Calculated properties

According to DFT-PBEsol, tetragonal InHF$_2$ (space group P4/mmm) (fixed ScHF$_2$ cell) has an effective mass of electrons of 0.29 mₑ. At the DFT (LDA) level, trigonal SnLi$_2$F$_6$ (space group P-31m) shows an effective mass of electrons of 0.79 mₑ. According to DFT (LDA), orthorhombic Ti$_2$HfBa$_3$O$_9$ (space group Amm2) has an effective mass of electrons of 0.79 mₑ. According to DFT (LDA), orthorhombic Al$_3$SbAs$_2$ (space group Imm2) has an effective mass of electrons of 0.33 mₑ. According to DFT-PBE, monoclinic In$_2$B$_3$N$_3$P$_2$ (space group Cm) (remark: doubtful) has an effective mass of electrons of 0.48 mₑ. According to DFT (LDA), AlIn3N4 (space group P-43m) has an effective mass of electrons of 0.08 mₑ. At the rSCAN level, orthorhombic FeTeSe (space group Pmn2$_1$) (remark: doubtful) shows an effective mass of electrons of 1.39 mₑ. According to DFT-r2SCAN, cubic Ti$_2$BiKO$_6$ (space group Fm-3m) (fixed KBiHf$_2$O$_6$ cell) has an effective mass of electrons of 0.32 mₑ.